First-principles data

Calculations on a sheet of ReMoS₄ in Pm (2-layer-thick film) with optPBE-vdW yield a conduction band minimum below the vacuum level of 4.63 eV. With MACE-MPA-0 (machine-learned potential), we obtain for a Va_Se× center (next to 1 Cu, 2 Sc and 1 Zr) in ZrCuScSe₄ in Imma (28-atom host supercell, chemical potentials taken from the elemental phases) a formation energy of 2.53 eV. Calculations on Ga2SbBi in I-42d with DFT-r2SCAN yield a density of states N(E) averaged over approximately E_F ± 0.4 eV of 0.042 states/eV per atom. With DFT (LDA), we obtain for PtN2 in Pa-3 a calculated largest energy gap near the Fermi level of 1.809 eV and a calculated E_LUMO − E_HOMO of 1.809 eV. Calculations on a neutral Al vacancy (next to 3 P and 1 Sb) in In3Al3P5Sb in Cm (36-atom cell) with DFT-r2SCAN yield a calculated largest energy gap near the Fermi level of 0.540 eV and a calculated E_LUMO − E_HOMO of 0.000 eV. Calculations on a Va_Ga× center (next to 1 Ga and 1 Pt) in Ga₃PtY₃ in P1̄ (calculated in a cell of 28 atoms) with DFT-r2SCAN yield a mean radial displacement of the defect's first coordination shell (positive outward) of 0.007 Å and a largest host-atom relaxation distance of 0.129 Å. Calculations on a sheet of InGeTe in R3̄m (1 monolayer) with r2SCAN+rVV10 yield an ionisation energy of 5.34 eV. With DFT-HSE06, we obtain for Ir₂Ti₃Ge₃ in P6̄2m (remark: doubtful: the average over energy may be far from the value at the Fermi level itself, and can even change the other way) a density of states N(E) averaged over approximately E_F ± 0.4 eV of 0.480 states/eV per atom. With HISS, we obtain for Fe₂Ba₂OSe₂F₂ in I4/mmm a maximum site-projected spin moment of 3.523 μ_B. Calculations on the (010) Al₃InP₂As₂ surface in Cm (6.0 Å thick) with DFT-PBEsol yield a conduction band minimum below the vacuum level of 5.03 eV. Calculations on the (100) Au₃LaAs₂ surface in P1̄ (8.4 Å thick) with DFT-r2SCAN yield an electron work function of 3.66 eV. Calculations on Cd₂Pb₄Se₅Te in P3̄m1 with DD-RSH-CAM yield a calculated largest energy gap near the Fermi level of 0.656 eV and a calculated E_LUMO − E_HOMO of 0.656 eV. Calculations on the (100) Cu₆NiSc₂ surface in C2/m (10.9 Å thick) with MACE-MPA-0 (machine-learned potential) yield a surface energy γ of 1.38 J m⁻². Calculations on the (110) Pd₂Ba₃Ge₄ surface in C2/m (11.9 Å thick) with HSE12s yield a calculated band gap of 0.00 eV. Calculations on a Sn_Cu× center in SnCu₆O₈ in Fm3̄m (calculated in a cell of 30 atoms) with HSE12s (remark: doubtful: the run may have ended in a false, metastable or unconverged electronic or spin state) yield a density of states N(E) averaged over approximately E_F ± 0.4 eV of 0.324 states/eV per atom. Calculations on the (100) Ga₂InAs₂Sb surface in I4̄m2 (6.3 Å thick) with optPBE-vdW (remark: doubtful: it includes the strain energy of another functional's geometry) yield a surface energy γ of 0.60 J m⁻².